{"formula": "Pd3Au2Bi2", "sg": "C2/m", "xc": "r²SCAN", "E_form [eV per atom]": -0.14}
{"formula": "CdPbCs2F6", "sg": "#225", "xc": "r²SCAN", "E_form [eV per atom]": -2.72}